DFT (PBEsol) run on tetragonal Zn2CdSTe2 in I-4m2, neutral Te vacancy, 30-atom cell, from the pure elements finished: energy of formation = 1.97 eV
r2SCAN meta-GGA run on tetragonal In12ScSr3 in P4/mmm, neutral In antisite on the Sr site (site 1 of 2), 32-atom cell, from the pure elements (remark: doubtful) finished: energy of formation = 1.76 eV
r2SCAN meta-GGA run on hexagonal BiTiSe2 in P-6m2, neutral Bi vacancy, 36-atom cell, from the pure elements (remark: doubtful) finished: energy of formation = 0.33 eV
mBEEF run on tetragonal Pt3Hf5 in I4/mcm, neutral Hf vacancy (4-fold site), 32-atom cell, Hf-rich (remark: doubtful: it includes the strain energy of another functional's geometry) finished: energy of formation = 2.24 eV